First-principles data

In5Ga3Se7S in P3m1, +0.8% (0001) biaxial strain by TASK -> calculated band gap Eg 1.4 eV
SnHg2Cd3Se6 in C2, on the lattice of SnHg2Zn3Se6 by r2SCAN meta-GGA -> calculated band gap Eg 0.0 eV
Tl2FeFCl3 in Immm by HSE06 hybrid DFT (remark: not the ground state) -> calculated band gap Eg 2.6 eV
C7H8N4Te in P2_1 by rVV10 -> calculated band gap Eg 1.4 eV
TiRuNi3Al3 in Amm2, +1.6% [100] uniaxial strain by HSE06 hybrid DFT -> calculated band gap Eg 0.0 eV
Rb3ErV2O8 in P-3m1, +1.2% (11-20) biaxial strain by HSE06 hybrid DFT (remark: not the ground state) -> calculated band gap Eg 5.0 eV
CdIn2S4 in R3m by CAM-B3LYP -> calculated band gap Eg 3.2 eV; vs measured: CdIn2S4 (spinel, Fd-3m): band gap 2.3 eV
Bi2O2ClBr, 2D sheet, in-plane strain: +2%, biaxial by DFT-LDA -> calculated band gap Eg 2.3 eV
Au3Cd in I4/mmm, +2% [110] uniaxial strain by DFT-LDA -> calculated band gap Eg 0.0 eV
Au2Al3Zn in Pn-3m by HSE12s -> calculated band gap Eg 0.0 eV
Sr6In2O in Fm-3m, under uniaxial strain of +1% in the [111] direction, other dimensions fixed by HSE06 hybrid DFT -> calculated band gap Eg 0.0 eV
Mn2B2Ge in Cmmm by DFT (PBEsol) -> calculated band gap Eg 0.0 eV